Calculated properties

Formula & System & Theory & Remark & Result \\
\hline
thermal ALD of CoSi on Co/Si-terminated CoSi(100) from CoCp(CO)2, then SiHCl3, then H2 & doses: 10 Pa for 2 s then 100 Pa for 10 s then 100 Pa for 10 s, with 5 s purges & a mean-field microkinetic model on rev-vdW-DF2 (worse than guessing on published processes) & this model missed its lab check; growth from the precursor alone may be false; the model has no sink for the precursor's carbon, so any that stays limits growth; some by-products' volatility is assumed; self-limited growth, with solid SiC favoured & net Co growth per cycle (300 °C) 0.22 atoms/nm²; net Si growth per cycle (300 °C) 0.22 atoms/nm² \\
thermal ALD of CoSi2 on Si-terminated CoSi2(111) from Co(iPr-dad)2, then SiHCl3, then H2 & doses: 10 Pa for 2 s then 100 Pa for 10 s then 100 Pa for 10 s, with 5 s purges, iPr-dad: 1,4-diisopropyl-1,4-diazabutadiene & a mean-field microkinetic model on rev-vdW-DF2 (worse than guessing on published processes) & this model missed its lab check; growth from the precursor alone may be false; the model has no sink for the precursor's carbon, so any that stays limits growth; some by-products' volatility is assumed; no growth of CoSi2, with solid Si3N4 favoured; that may be false, as this functional puts deposition too far uphill; not yet steady & net Co growth per cycle (200 °C) 0.00 atoms/nm²; net Si growth per cycle (200 °C) 0.00 atoms/nm² \\